Calculated properties

Cu2MgGeSe4 (110) in No. 121, MgGeSe2-terminated, with Se beneath | r²SCAN | WF: 5.2 eV
LaIr2Ga2 (103) in No. 139, Ir-terminated, with Ga beneath | r²SCAN | WF: 4.2 eV
Heusler Rh2MnAl (111), terminated by half a plane of Mn, with Rh beneath | r²SCAN | WF: 4.0 eV
Ba3Al2Si2 in Immm, (001) surface, ending in Ba over Si | r²SCAN | WF: 1.6 eV
skutterudite LaRu4Sb12 (100), terminated by 4 Sb, with 4 Ru beneath | r²SCAN | WF: 4.6 eV
Ba3Al2SnSi (101) in No. 44, Ba-terminated, with Sn beneath | r²SCAN | WF: 2.4 eV
Sc8CoNi2 in C2/m, (100) surface, ending in Sc over Sc and Co | r²SCAN | WF: 2.6 eV
Ba5Ga5Sn (10-10) in No. 187, terminated by half a plane of Ba, with 2 Ga beneath | r²SCAN | WF: 2.0 eV